First-principles data

ZnF* + H* → Zn* + HF* on the W(110) surface; rev-vdW-DF2 (remark: the saddle is only one stage's, and another may be higher; DFT didn't follow the whole path); Zn-F distance in the transition state (breaking bond): 2.05 Å; F-H distance in the transition state (forming bond): 1.22 Å; magnitude of the transition state's imaginary frequency (rigid slab): 1016 cm-1; net Bader charge on the adsorbate in the transition state: -0.23 e; zero-point correction to the forward barrier: -0.09 eV